GaGeO₃ (space group P-31m, No. 162) was studied in r²SCAN, where its separation between the STH level and the top of the valence band equals 1.07 eV, its stabilisation energy of the self-trapped hole relative to the delocalised hole equals 0.25 eV and its O-centered hole polaron level depth equals 0.00 eV.

YCl (space group R-3m, No. 166) was studied in r²SCAN, where its modulus of rigidity (G) equals 10 GPa and its elastic modulus (E) equals 25 GPa.

Within r²SCAN, Fe4Ni (space group I4/m) is found to have a mass density of 8.07 g/cm^3, an energy above the lowest-energy combination of other phases of 11 meV atom⁻¹, a cohesive energy Ec of 4.71 eV/atom and a D(EF) of 0.62 per eV per atom.

Within r²SCAN, the (101) surface of TiTaAl6 (space group P4/mmm) is found to have an E_surf of 1.96 J m-2.

Within r²SCAN, the (011) surface of Ga₇Sr₂Na (space group C222, No. 21) is found to have a r2SCAN E_ads(H₂, molecular) of -0.09 eV.

Within r²SCAN, ScTbGe (space group I4/mmm, No. 139) is found to have an elongation of the equilibrium crystal shape of 1, a particle flatness (Wulff model) of 1.218, a Wulff-shape surface energy Σγ_hkl A_hkl/ΣA_hkl of 1.15 J m-2, an E_f of a 5 nm nanoparticle of -0.630 eV/atom and a Wulff shape sphericity Ψ of 0.92.

ZnBa₃O₄ (space group R-3c, No. 167) was studied in r²SCAN+rVV10, where its mass density equals 6.11 g/cm^3, its energy above the lowest-energy combination of other phases equals 29 meV atom⁻¹ and its cohesive energy Ec equals 5.02 eV/atom.

Within r²SCAN+rVV10, V₂O₅ (space group Pnma, No. 62) is found to have a mass density of 3.49 g/cm^3 and a cohesive energy Ec of 5.91 eV/atom. When V2O5 (Pmmn) is measured, the density is 3.36 g/cm³ (293 K) and the cohesive energy is 5.6292 eV per atom (0 K).

Within r²SCAN+rVV10, WCa₃O₆ (space group R3, No. 146) is found to have a mass density of 5.05 g/cm^3, an energy above the lowest-energy combination of other phases of 27 meV atom⁻¹ and a cohesive energy Ec of 6.30 eV/atom.

The (100) surface of Mo₂CrLiO₈ (space group P-1, No. 2) was studied in r²SCAN+U, where its E_surf equals 0.52 J m-2.

Within r²SCAN, the (11-22) surface of Ga₄Nb₅ (space group P6₃/mcm, No. 193) is found to have a workfunction of 4.37 eV.

K3V3O8 (space group P-3m1) was studied in r²SCAN+rVV10, where its maximum atomic magnetic moment μ_max equals 1.39 μB and its μ0M equals 0.00 T.

Within RPBE, the (301) surface of Pd₈Ge (space group I4/mmm, No. 139) is found to have a workfunction of 4.87 eV.

ordered Sc₂Te₂.₅Se₀.₅ (space group C2/m, No. 12) was studied in r²SCAN+rVV10, where its net magnetization equals 0.00 μ_B/atom.

Within r²SCAN, CdCu₂SiSe₄ (space group Pmn2₁, No. 31) is found to have a modulus of rigidity (G) of 26 GPa and an elastic modulus (E) of 68 GPa.

MgCaO₂ (space group R-3m, No. 166) was studied in r²SCAN+rVV10, where its mass density equals 3.51 g/cm^3, its energy above the lowest-energy combination of other phases equals 92 meV atom⁻¹ and its cohesive energy Ec equals 5.49 eV/atom.